{"formula": "substitutional Nb_Hf defect at the (100) 180° domain wall of Pca2_1 HfO2", "case": "wall without tetragonal-mode reversal or polar-layer shift, one q = +1 defect per 51 Å² of wall, located at (0, 0, 0) in the non-polar parent cell", "xc": "r2SCAN+rVV10", "remark": "not checked against measurements; uncorrected for its images' field, which can attract the wall", "magnitude of ΔE between the domains on either side of the wall [eV]": 0.004}